Calculated properties

C4Nb3Ti3 in P-3m1 by r²SCAN → formation energy per atom -0.7 eV atom⁻¹
Au2S3 in Fdd2 by GGA-PBE (remark: doubtful: it includes the strain energy of another functional's geometry) → formation energy per atom 0.1 eV atom⁻¹